Calculations on MgTb4Co in F-43m with DFT (PBE) yield an average volume per atom of 26 Å³/atom.